reaction Ru(cymene)(tmm)* + O* → Ru(CH2C(CH)CH2)(cymene)* + OH* on Ru(0001) precovered with 7.5 O per nm², 1.59 nm² cell, cymene: p-cymene, tmm: trimethylenemethane | harmonic transition-state theory on rev-vdW-DF2 (remark: this method missed its lab check on clean surfaces' barriers; may be too fast, as any rise to the separated fragments isn't counted) | log₁₀(k_1/s⁻¹), forward step, per site with θ = 1 for each adsorbed reactant, T = 200 °C: 4.7 | log₁₀(k_1/s⁻¹), forward step, per site with θ = 1 for each adsorbed reactant, T = 300 °C: 6.1 | log₁₀(k_1/s⁻¹), forward step, per site with θ = 1 for each adsorbed reactant, T = 400 °C: 7.1
interstitial H near the interfaces of the ZrO2/SiO2 stack on Si(001), 0.7 Å into the amorphous SiO2 from interface 2, the first interface of SiO2 with ZrO2, bonded to 1 O at charge +1, bonded to 1 Zr at charge -1, Fermi level at the VBM of Si, against H2 molecules | HSE06 hybrid DFT (remark: one site in one model; the H stays a proton, with its electrons on the stack's own atoms; not checked against measurements) | formation energy for a defect charge of 0: 2.11 eV
periclase (magnesia), rhodium substitutional on magnesium (Rh_{Mg}), charge +2, spin 1/2, about D4h symmetry, nucleus: O with 6 Mg at 2.09 to 2.13 Å, 3.62 Å from the atom with the most spin, mean of 8 alike | DD-PBE0 on HSE06 geometries | isotropic hyperfine interaction with the oxygen-17 nucleus: -0.47 MHz | ¹⁷O anisotropic HFCC A_aniso (A∥ = A_iso + 2A_aniso): -0.46 MHz | C_Q(¹⁷O): -0.10 MHz | site spin magnetisation (Voronoi-cell integration): 0.002 electrons
surface reaction SiHCl3(ad) → SiHCl2(ad) + Cl(ad) on the Si termination of tetragonal MoSi2(112) in the presence of preadsorbed Si (16.9 atoms per nm²), 1.24 nm² cell | harmonic transition-state theory on RPBE//rev-vdW-DF2 (remark: the surface itself rearranges; the layer rearranges into a lower form than its reference; the layer has a lower arrangement that the search missed; counts from the reactant's rearranged layer; the top may be too high, as its layer is in a higher form than the reactant's; the reactant is unbound in this method, so this means little) | lg(k_fwd/s⁻¹) at 200 °C: 5.0 | lg(k_fwd/s⁻¹) at 300 °C: 6.3 | lg(k_fwd/s⁻¹) at 400 °C: 7.1
amorphous In-Ga-Zn oxide (In:Ga:Zn = 1:1:4), Zn atom (neighbours O at 1.89, 2.01 and 2.46 Å; nearest metal Zn at 2.87 Å; 1.51 Å from the defect) with the most spin in its sphere at an O vacancy with one H 2.2 Å away (charge 0; as H on metal; the missing O was bonded to 4 Zn; the metals nearest to the vacant site are Zn at 1.5 Å, Zn at 2.3 Å, Zn at 2.9 Å, Zn at 3.1 Å and Zn at 3.2 Å) | HSE06 on r2SCAN geometries (remark: not checked against measurements; a learned potential made the glass; it may ionize in a larger cell; the isotropic part lacks core polarization; this form is never the stable one in HSE06) | contact hyperfine coupling to the Zn-67 nucleus: 585 MHz | zinc-67 principal hyperfine parameter A of smallest magnitude: 574 MHz | intermediate-magnitude principal component of the zinc-67 hyperfine interaction: 576 MHz | largest-magnitude principal component of the zinc-67 hyperfine interaction: 603 MHz
O vacancy near the interface between amorphous HfO2 and monolayer MoS2, HfO2 on top, 6.1 Å into the amorphous HfO2 from interface 1, total charge +2, reaction: H in the O vacancy + H on a nearby anion → the vacancy + H2 | r2SCAN+rVV10 (remark: one path at one site in one model; the reactants have a lower arrangement; the products have a lower arrangement; only H's modes are counted; not checked against measurements) | ZPE correction to the forward barrier (H): -0.084 eV | ZPE(TS) − ZPE(initial state), D isotope: -0.060 eV | zero-point correction to the reverse barrier with hydrogen: -0.037 eV | ΔZPE‡_rev (D): -0.026 eV | ZPE correction to the reaction energy (H): -0.047 eV | ZPE(final state) − ZPE(initial state), D isotope: -0.034 eV
asymmetric 37° grain boundary (-3 1 5)/(7 -3 -8) in L10 TiAl | LAK + Landauer transport (remark: the same calculation in r2SCAN missed its lab check on pure metals' clean boundaries; without spin, though a magnetic state lies lower) | resistance-area product: 1.74 fΩ m² | 1 − T̄ for electrons incident from the (-3 1 5) grain (T̄ = mean transmission probability): 58.1 % | 1 − T̄ for electrons incident from the (7 -3 -8) grain (T̄ = mean transmission probability): 59.5 % | specific Landauer conductance (per unit area): 0.3387 ×10¹⁵ S/m²
abstraction reaction HfI4 + GeH3 → HfI3 + GeH3I in the gas phase | r2SCAN-D4//ωB97X-D3(BJ) (remark: the same calculation in ωB97M-V missed its lab check on activation energies; the saddle lies below the separated products; part of the path wasn't followed, so the barrier may be higher; strong spin-orbit coupling is left out) | transition-state enthalpy at 298 K (relative to the separated reactants, doublet path): 54.9 kJ/mol
amorphous Ta2O5 with 4.7 OH per nm², etch step *Ta + *OH + HF(g) + NH3(g) → *Ta-F + H2O(g) + NH3(g) (HF turning OH into H2O, with NH3 as the proton's relay), at a site with one Ta that starts bonded to O at 1.88, O at 1.89, O at 1.90, O at 1.91 and O at 2.05 Å, 1.27 nm² cell | RPBE//r2SCAN+rVV10 (remark: not checked against measurements; a better way to the gas may need less; one patch of a glass that a learned potential made; the surface is metastable, as it has a lower form) | E_des (both gaseous products together): 0.71 eV
gaseous GeH2(PMe3), name: dihydrido(trimethylphosphine)germanium | binary-encounter-Bethe (BEB) theory on G0W0 levels//ωB97X-D3(BJ) (remark: this method missed its lab check) | peak value of the total electron ionisation cross-section Q_ion: 18.8 Å²
In-Zn-O in the amorphous phase (In:Zn at. ratio 1:1), O atom (bonded to 2 In and 2 Zn at 1.96 to 2.33 Å), defect-free, quenched sample 7 | r2SCAN with semicore states (remark: such values missed their lab check; a learned potential made the glass) | ¹⁷O quadrupole coupling constant (C_Q): 1.09 MHz
Ga_Si near the SiO2/GaN heterointerface on the polar faces, 2.0 Å into the amorphous SiO2 from interface 1, the Ga face, (0001), of GaN against SiO2, at a site bonded to 4 O | HSE06 hybrid DFT (remark: one site in one model; shallow levels aren't counted) | charge state with minimum formation energy at the GaN VBM: 1 e | stable charge state at the CBM of GaN: -1 e
α-cristobalite SiO2(101) with 4.9 single silanols per nm², band of the antisymmetric C-H stretch of CH3 bonded to N (the lower in wavenumber of 2 such; one mode per cell) at the reacting site after the step O-HfCl3* + MeNH2 → O-HfCl2(NHMe)* + HCl (earlier: HfCl4 binds at O-H and loses Cl as HCl), 1.6 nm² cell | rev-vdW-DF2 (remark: such values missed their lab check in r2SCAN+rVV10; the product may have lower forms) | harmonic wavenumber: 2986 1/cm
zinc blende GaN with Be on 12.5% of the cation sites and Ge on 12.5% of the cation sites, stress-free, one quasi-random Ga36Be6Ge6N48 cell | HSE06 on r2SCAN+rVV10 geometries (remark: this method missed its lab check) | calculated electronic band gap (counting any defect levels): 3.2 eV
dissociation of adsorbed CH3CHCHC(CH3)O into CH3CCHC(CH3)O* and H* on Al-terminated Ni2Al3(10-11) | rev-vdW-DF2 | C-H bond length in the transition state (breaking bond): 1.89 Å | ν_imag of the transition state (magnitude, slab frozen): 752 1/cm | net adsorbate charge at the transition state from Bader analysis: -3.28 e | ZPE correction to the forward barrier: -0.25 eV
CuAu-I ordered In0.5Ga0.5As, sulfur-vacancy pair (S_{As}–V_{Ga}), In and Ga in alternate (001) planes (the real alloy is mostly random), charge -2, Cs symmetry, local vibrational mode: the 2nd highest of 2 | PBEsol at r2SCAN's lattice | harmonic wavenumber for a supercell of 64 lattice sites with single-k-point sampling: 277 1/cm